1. Ca4MgHgP4 in Cm: HSE theoretical band gap 1.8 eV
2. K₂NiBr₂Cl₂ in I4/mmm: r2SCAN+rVV10 theoretical band gap 2.0 eV
3. CsAlI₄ in I4₁/a: HSEsol theoretical band gap 4.2 eV
4. Na₆MgCl₈ in Fm3̄m: r²SCAN theoretical band gap 6.1 eV
5. KNaLaTaO₅ in P4/nmm: r²SCAN theoretical band gap 4.1 eV
6. Tl2SrSnTe4 in I-42m: HSE theoretical band gap 1.1 eV
7. LiLuO2 in C2/c: HSE theoretical band gap 6.0 eV
8. Eu₂IrSn in R3m: r²SCAN theoretical band gap 0.0 eV